Crystal, Case, Functional, Remark, Result
gas-phase reaction TiEt(NMe2)3 → Ti(NMe2)3 + Et, -, a collision-limit estimate on PBE0-D3(BJ), not checked against measurements, upper limit of log10 k∞ (k∞ in s⁻¹) at 200 °C -6.8; upper limit of log10 k∞ (k∞ in s⁻¹) at 300 °C -2.2; upper limit of log10 k∞ (k∞ in s⁻¹) at 400 °C 1.0
dissociative electron attachment to gas-phase SiFCl2 yielding SiCl2⁻ + F, -, PBE0-D3(BJ)//ωB97X-D3(BJ), not checked against measurements, thermochemical threshold at 0 K 3.33 eV
adsorbate-free Mo (110) facet, "Cl atom (bonded to Ta) of intact adsorbed TaCl5, at a coverage of 0.89/nm²", r2SCAN on r2SCAN+rVV10 geometries, "at best metastable, as a reacted form is lower", ground-state q_Bader(Cl) -0.60 e
bare Co(0001), "reaction Ru(EtCp)2 → C14H17Ru* + H* (by C-H scission; Ru(EtCp)2 = bis(ethylcyclopentadienyl)ruthenium) at a full inhibitor layer of butanethiol (bound by BuSH → C4H9S* + ½ H2; 6.1 per nm²), less one molecule per cell,, 1.47 nm² cell", optB88-vdW//r2SCAN+rVV10, not checked against measurements; an unconfirmed saddle, "transition-state energy referenced to the reactants at infinite separation 0.81 eV; activation energy Ea referenced to the adsorbed state 1.57 eV; ΔE‡ shift of the TS level by the inhibitor (inhibited − uninhibited, best site on each) 1.26 eV"